Calculated properties

compound & symmetry & case & method & result \\
\hline
tetragonal silicon disulfide & #122 & -4.5% (001) biaxial strain & PET-OMat-S (machine-learned potential) & energy relative to the unstrained cell 6.997 meV/atom; mean in-plane stress, positive in tension -1.053 GPa \\
rock-salt calcium sulfide & - & ε = +2.4% along [001], all other strain components zero & PET-OMAD-S (machine-learned potential) & energy relative to the unstrained cell 4.898 meV/atom; uniaxial stress, positive in tension 2.785 GPa \\
wurtzite cadmium selenide & - & -2% (0001) biaxial strain & Stillinger-Weber (force field) & energy relative to the unstrained cell 8.152 meV/atom; mean in-plane stress, positive in tension -2.417 GPa \\
hexagonal MgZnO2 & #187 & +1% (0001) biaxial strain & PBEsol & energy relative to the unstrained cell 1.491 meV/atom; mean in-plane stress, positive in tension 2.263 GPa \\
fluorite-type cobalt disilicide & #225 & ε_[001] = -2%, uniaxial & PET-OMat-S (machine-learned potential) & energy relative to the unstrained cell 3.049 meV/atom; uniaxial stress, positive in tension -3.830 GPa \\
rorisite (CaFCl) & P4/nmm & -1.5% biaxial strain in the (001) plane & PBEsol & energy relative to the unstrained cell 2.188 meV/atom; mean in-plane stress, positive in tension -1.288 GPa \\
galena (lead sulfide) & - & +2.4% (001) biaxial strain & PET-MAD-S 1.6 (machine-learned potential) & energy relative to the unstrained cell 12.90 meV/atom; mean in-plane stress, positive in tension 3.000 GPa \\
WC-type niobium nitride & - & under biaxial strain of +2% in the (11-20) plane, other dimensions fixed & PET-OMAD-S (machine-learned potential) & energy relative to the unstrained cell 19.27 meV/atom; mean in-plane stress, positive in tension 13.80 GPa \\